{"compound": "periodic (111) heterostructure of alternating BaTiO3 and BaSnO3 perovskite layers", "system": "1 and 1 cation planes in turn, stress-free, space group Fm-3m", "method": "r2SCAN+rVV10", "remark": "not checked against measurements", "mean distance between barium and its coordinating neighbours [angstrom]": 2.865, "shortest Ba bond length [angstrom]": 2.865, "effective CN of Ba atoms": 12.0, "maximum displacement of barium atoms from their ideal sites [angstrom]": 0.00, "mean distance between tin and its coordinating neighbours [angstrom]": 2.074, "shortest Sn bond length [angstrom]": 2.074}